Within ωB97M-V/SMD//B3LYP-D4, the aqueous cleavage of the Si-N bond of SiH-NH at a corner of the cage Si4(NH)6, whose other corners bear H (a cluster model of silicon nitride) by acid hydrolysis with H3O⁺ (3 further explicit waters, etchant at 1 mol/L, associative path) (remark: this method missed its lab check; a structure keeps a stray imaginary mode) is found to have an electronic energy of the addition intermediate Int2 relative to the separated-reactant asymptote of -93.3 kJ mol⁻¹.